Calculated properties

We ran HSE06 ΔSCF on r2SCAN geometries on an O atom (of a hydroxyl; neighbours In at 2.12 Å (which has 5 O), Zn at 2.17 Å (5 O), In at 2.37 Å (6 O); H at 0.973 Å; 0.97 Å from the defect) at interstitial H (charge +1; as a hydroxyl; nearest metals Ga at 2.6 Å, Zn at 2.7 Å, In at 2.7 Å, In at 3.0 Å and In at 3.0 Å) in a-InGaZnO$_4$ model prepared by cooling at 270 K/ps (remark: a learned potential made the glass; includes a lasting rearrangement of the glass; without the cell's charged background, about 0.2 eV higher per unit of positive charge) and found that its O 1s core-level shift (CLS) from the mean O binding energy in the pristine film is 1.67 eV.

When antisite mixing between the sublattices of monoclinic Al$_8$Mo$_3$ (space group C2/m, no. 12) (degree of long-range order η = 0.75, 1 for perfect order, 0 for a random alloy) is calculated with DFT (PBEsol) (remark: a cell changed shape, which a film might not allow), the mass per unit volume is 5.04 g/cm3 and the volume change relative to the perfect crystal with the same number of lattice sites (uncertainty at least 0.5 percentage points) is 1.9 %.

We ran r2SCAN + transition-state theory with r2SCAN vibrations on substitutional Ni on the Si sublattice paired with a single Si vacancy in cubic nickel disilicide (space group Fm-3m, no. 225) (remark: this method missed its lab check on diffusion in compounds) and found that its log10 D$_d$ (D$_d$ in cm²/s, diffusivity of the defect itself, T = 300 °C) is -16.1.

We ran non-spin-polarized r2SCAN+rVV10//rev-vdW-DF2 in VASP on the reaction CHCCHC* → CCHC* + CH* on Ir(111) (remark: the same calculation in rev-vdW-DF2 missed its lab check; these minima needn't be the lowest) and found that its forward E$_b$ with the local minimum just ahead of the TS on the path as initial state is 0.090 eV and its activation energy for the back reaction from the local minimum just after the saddle point is 1.199 eV.

When the gas-phase dissociative ionization e⁻ + In(allyl)Me → InMe⁺ + allyl + 2 e⁻ is calculated with B2GP-PLYP-D3(BJ)//ωB97X-D3(BJ) (remark: not checked against measurements), the 0 K thermochemical threshold energy is 7.84 eV.

When the gas-phase dissociative electron attachment e⁻ + RhO(OH)2 → RhO(OH)⁻ + OH is calculated with PBE0-D3(BJ)//ωB97X-D3(BJ) (remark: not checked against measurements), the 0 K thermochemical threshold energy is 0.77 eV.

We ran r2SCAN meta-GGA on a Ga atom (bonded to 4 O at 1.83 to 1.89 Å) in gallium zinc oxide (amorphous, 5 Ga per 1 Zn) (quenched structure 2, no defects) (remark: such values missed their lab check; a learned potential made the glass) and found that its ⁷¹Ga quadrupole coupling constant (C_Q) is 12.3 MHz and its asymmetry η$_Q$ of the quadrupole coupling tensor is 0.20.

When Ni on Si's site in Ni2Si (space group Pnma) is calculated with r2SCAN + defect scattering theory (remark: not checked against measurements), the orientationally averaged specific residual resistivity (dilute limit) is 18.8 μΩ cm per at.%, the Δρ$_0$,a/c in the dilute limit is 18.1 μΩ cm per at.%, the specific residual resistivity along the b axis (dilute limit) is 18.3 μΩ cm per at.% and the dilute-limit defect resistivity per at.% for current along c is 19.9 μΩ cm per at.%.

We ran TASK on L12 NbZn3 (space group Pm-3m) (remark: not checked against measurements) and found that its product of bulk resistivity and electron mean free path, ρ₀λ, for constant mean free path is 15.0 ×10⁻¹⁶ Ω m².

When the gas-phase ion-pair formation e⁻ + InMe2(OH) → InMe(OH)⁺ + CH3⁻ + e⁻ is calculated with ωB97M-V//ωB97X-D3(BJ) (remark: not checked against measurements), the 0 K thermochemical threshold energy is 9.27 eV.

When the reaction CH2NC* → CHNC* + H* on Co/Si-terminated CoSi(100) is calculated with RPBE//rev-vdW-DF2, the E$_a$ from the adsorbed reactant is 0.59 eV.

When Hf(MeCp)2Me(OMe) adsorbed on amorphous SiO2 with 4.1 F per nm² (molecularly adsorbed at 0.69 per nm²) is calculated with r2SCAN+rVV10 (remark: partly dissociated, with a bond stretched by over 18%; one small patch, and a learned potential made the glass; the surface is metastable, as it has a lower form), the minimum Hf-F distance between adsorbate Hf and surface F is 2.20 Å, the minimum O-Si distance between adsorbate O and surface Si is 1.71 Å, the largest change in Hf-O bond length on adsorption is 0.410 Å, the largest change in Hf-C bond length on adsorption is -0.051 Å and the largest change in C-O bond length on adsorption is 0.047 Å.